Simulation summary

With HSE, we obtain for Li2CdGeO4 [I-42m] a magnetic moment of 0.00 μB/atom.

With HSE, we obtain for V8O9 [P-1] a magnetic moment of 0.00 μB/atom.

With GGA-PBEsol, we obtain for CoPt4 [I4/mmm] a magnetic moment of 0.00 μB/atom.

With r2SCAN+rVV10, we obtain for MgSnTe2 [P-3m1] a magnetic moment of 0.00 μB/atom.